Simulation summary

| Compound | Space group | Functional | Remark | Highest phonon wavenumber at q = 0 (without LO–TO splitting) [cm-1] |
|---|---|---|---|---|
| CdAgGaSe₂S | No. 1 | PET-OMat-S (machine-learned potential) | without LO-TO splitting | 338 |